Computed values

Sn$_{3}$Rh$_{7}$ in C2/m by r2SCAN -> nearest neighbours (Rh–Sn) 2.63 Å, nearest neighbours (Rh–Rh) 2.75 Å
BaCuO$_{2}$ (barium cuprate) in P4/mmm by HSE06 -> calculated least direct gap 2.00 eV
Rb$_{2}$CsTeF in P4/mmm by r2SCAN+rVV10 -> nearest neighbours (Rb–F) 2.78 Å, nearest neighbours (Cs–F) 2.83 Å, nearest neighbours (Cs–Te) 3.92 Å
CsIBr$_{4}$ in C2/c by r2SCAN+rVV10 -> electron density of states mass 7.9 m_e, effective density of conduction states at 300 K 5.5e+20 per cm³, distance to the next conduction band 0.00 eV, hole mass 3.4 m_e, hole density of states mass 7.4 m_e, effective density of valence states at 300 K 5e+20 per cm³
AlMnSr$_{2}$O$_{6}$ in Fm$\bar{3}$m by r2SCAN+U -> interband ε2 (3 eV) 0.81, interband ε2 (5 eV) 3.0
CeAgKBr$_{6}$ in P$\bar{3}$1c by r2SCAN+rVV10 -> energy of formation -1.5 eV per atom
chekhovichite (Bi$_{2}$Te$_{4}$O$_{11}$) by r2SCAN -> elastic constant (C11) 86.4 GPa, elastic constant (C12) 27.7 GPa, elastic constant (C13) 15.5 GPa, elastic constant (C22) 77.2 GPa, elastic constant (C23) 23.0 GPa, elastic constant (C33) 73.9 GPa
PtBa$_{3}$O$_{6}$ in C2/m by r2SCAN -> nearest neighbours (Pt–O) 1.94 Å, nearest neighbours (Ba–O) 2.54 Å
RhAsS in Pmn2$_{1}$ by r2SCAN -> electrons per atom (filled shells, S 3p) 4.4, band centre from the valence band top (filled shells, S 3p) -4.52 eV
LaS2 in Pnma by r2SCAN -> field gradient Vzz (La) 6.66 ×10²¹ V/m², field gradient's asymmetry (La) 0.91, quadrupole coupling size (La) 33.2 MHz, highest NQR line (La) 6.47 MHz
MnRh5Pd2 in I4/mmm by r2SCAN -> bulk modulus 225 GPa
NpNiMgO$_{6}$ in C2/c by HSE06 -> sizes of the largest moments within atomic spheres (Ni) 0.88 μB
CsNaH2 in P4/nmm by r2SCAN shifted to the HSE06 gap -> onset of direct absorption at 1 per μm 4.06 eV, calculated onset above band gap 0.37 eV, onset of direct absorption at 10 per μm 4.54 eV, direct absorption at 589 nm 0.00 per μm, efficiency of an ideal solar cell 0.5 μm thick by direct absorption 0.0 %
Ag$_{4}$ICl$_{3}$ in I$\bar{4}$2m by r2SCAN+rVV10 -> electrons per atom (filled shells, Ag 4d) 9.9, band centre from the valence band top (filled shells, Ag 4d) -2.36 eV, electrons per atom (filled shells, I 5p) 5.4, band centre from the valence band top (filled shells, I 5p) -2.32 eV, electrons per atom (filled shells, Cl 3p) 5.6, band centre from the valence band top (filled shells, Cl 3p) -3.49 eV
Zr2Pd4Au3 in C2/m by r2SCAN -> colour CIELAB (L*) 77, colour CIELAB (a*) -3, colour CIELAB (b*) 2, colour CIELAB (C*) 3
Al$_{2}$GaP$_{3}$ in Cc by r2SCAN -> elastic constant (C44) 47.4 GPa, elastic constant (C55) 47.4 GPa, elastic constant (C66) 57.8 GPa, elastic constant (C15) 15.0 GPa, elastic constant (C25) -14.9 GPa, elastic constant (C35) -0.1 GPa